Simulation summary

copper [#225], interstitial C paired with V substituting for Cu, 108-site supercell, pair separation 4.06 Å, 1 common host neighbor, C coordinated by 6 Cu by r2SCAN -> minimum C-Cu distance 1.89 angstrom